Calculated properties

Q: What does vdW-DF-C09 give for HfMoS4 in P-6m2, no. 187 (-1.5% biaxial strain in (0001), no Poisson relaxation) (remark: doubtful)?
A: The density of states within about 0.2 eV of the Fermi energy is 0.129 states/eV per atom.

Task: estimate the r²SCAN result for anti-NiAs-type NNb (initial structure: NiAs type).
Answer: density of states within about 0.2 eV of the Fermi energy 0.281 states/eV per atom and average band velocity magnitude at EF 4.813 10⁵ m/s

Q: What does r²SCAN give for Al5Ni in C2/m, no. 12 ((001)-plane biaxial strain: +3%)?
A: The density of states within about 0.2 eV of the Fermi energy is 0.382 states/eV per atom and the average of the two in-plane principal stresses (tension taken as positive) is 4.718 GPa.

Q: What does PBE+D3(BJ) give for Nb2PdS3Se3 in Cm, no. 8 (under uniaxial strain of +0.8% in the [010] direction)?
A: The density of states within about 0.2 eV of the Fermi energy is 0.170 states/eV per atom, the elastic strain energy is 0.503 meV/atom and the longitudinal stress in uniaxial tension (+) or compression (−) is 1.262 GPa.

Q: What does GGA-PBEsol give for ordered SrCuSi0.5Ge0.5 in Pmm2, no. 25 ((001)-plane biaxial strain: +2%)?
A: The density of states within about 0.2 eV of the Fermi energy is 0.517 states/eV per atom, the elastic strain energy is 3.959 meV/atom and the average of the two in-plane principal stresses (tension taken as positive) is 1.605 GPa.

Q: What does rev-vdW-DF2 give for CrNbS2Se2 in P2/m (-1.2% uniaxial strain along [010])?
A: The density of states within about 0.2 eV of the Fermi energy is 0.440 states/eV per atom, the spin polarization near the Fermi level is 16.50 %, the maximum local spin moment is 2.365 μB, the elastic strain energy is 1.188 meV/atom and the longitudinal stress in uniaxial tension (+) or compression (−) is -1.444 GPa.

Q: What does GGA-PBE give for EuGa4 in I4/mmm, no. 139 ((001)-plane biaxial strain: +4.5%) (remark: doubtful)?
A: The density of states within about 0.2 eV of the Fermi energy is 0.527 states/eV per atom and the spin polarization near the Fermi level is 39.84 %.

Q: What does GGA-PBE give for MnCu3 in Cmmm (-0.75% uniaxial strain along [010]) (remark: not the ground state)?
A: The density of states within about 0.2 eV of the Fermi energy is 0.456 states/eV per atom, the average band velocity magnitude at EF is 4.504 10⁵ m/s, the spin polarization near the Fermi level is -36.24 % and the maximum local spin moment is 3.372 μB.

Task: estimate the GGA-PBE result for delta-AuSn.
Answer: density of states within about 0.2 eV of the Fermi energy 0.324 states/eV per atom and average band velocity magnitude at EF 11.40 10⁵ m/s

Task: estimate the rSCAN result for PtFe3 in P4/mmm.
Answer: density of states within about 0.2 eV of the Fermi energy 0.679 states/eV per atom, spin polarization near the Fermi level -65.04 % and maximum local spin moment 3.048 μB
Measurements on PtFe3 (ordered fcc, Pm-3m) find an ordered moment of 2.7 μB (for Fe).

Task: estimate the SCAN result for TiSnS2Se2 in C2/m (+1% uniaxial strain along [010]).
Answer: density of states within about 0.2 eV of the Fermi energy 0.220 states/eV per atom

Task: estimate the GGA-PBE result for FePt2Ni in P4/mmm.
Answer: density of states within about 0.2 eV of the Fermi energy 0.768 states/eV per atom, average band velocity magnitude at EF 3.768 10⁵ m/s, spin polarization near the Fermi level -53.34 % and maximum local spin moment 3.118 μB

Q: What does WC give for L10 VIr in P4/mmm?
A: The density of states within about 0.2 eV of the Fermi energy is 1.071 states/eV per atom and the average band velocity magnitude at EF is 4.523 10⁵ m/s.

Task: estimate the GGA-PBEsol result for AgLaNi in P-62m, no. 189.
Answer: density of states within about 0.2 eV of the Fermi energy 0.572 states/eV per atom

Task: estimate the rev-vdW-DF2 result for BGaNP in P3m1, no. 156.
Answer: density of states within about 0.2 eV of the Fermi energy 0.165 states/eV per atom and average band velocity magnitude at EF 11.53 10⁵ m/s

Q: What does GGA-PBEsol give for Cs2F6NaNi in Fm-3m, no. 225?
A: The density of states within about 0.2 eV of the Fermi energy is 0.493 states/eV per atom, the spin polarization near the Fermi level is 99.99 % and the maximum local spin moment is 0.804 μB.